{"compound": "Rb₃Sc₂AlSb₃H₃", "space_group": "R3, rhombohedral", "method": "DFT (LDA)", "ΔE_mix vs. P3m1 RbScSbH and P3m1 RbAlSbH [meV/atom]": 17.40}